DFT results

Task: estimate the RPBE result for diffusion of the pair of substitutional Cu and a vacancy on Ni sites along the Σ9 (221)[1-10] symmetric tilt grain boundary in CsCl-type NiAl (remark: not checked against measurements).
Answer: segregation energy relative to the same defect in bulk NiAl (negative = favourable) -0.53 eV